Simulation summary

With r2SCAN+rVV10, we obtain for the reaction Ru(EtCp)2 → C14H17Ru* + H* (by C-H scission; Ru(EtCp)2 = bis(ethylcyclopentadienyl)ruthenium) at a full inhibitor layer of acetic acid (bound by AcOH → C2H3O* + O* + ½ H2; 3.9 per nm²) on bare Mo(110) (1.54 nm² cell) a Bader charge of the reacting Mo atom at the transition state of 0.40 e, a Bader charge of the reacting C atom at the transition state of -0.37 e and a Bader charge of the reacting H atom at the transition state of -0.14 e.